First-principles data

We ran r2SCAN meta-GGA on Ta 4f in MoTaN (P4/nmm) (reference: tantalum, in space group 229) and found that its core-electron binding energy (CEBE) measured from the Fermi level is 23.85 eV, its core-level shift is 2.25 eV, its initial-state contribution to the core-level shift is 2.11 eV and its final-state contribution to the core-level shift is 0.14 eV.

When Ru 3d in Sn$_2$Zn$_3$Ru$_2$ (Pnma) (reference: ruthenium, in space group 194) is calculated with r2SCAN meta-GGA, the core-electron binding energy (CEBE) measured from the Fermi level is 279.01 eV, the core-level shift is -0.99 eV, the initial-state contribution to the core-level shift is -1.12 eV and the final-state contribution to the core-level shift is 0.13 eV.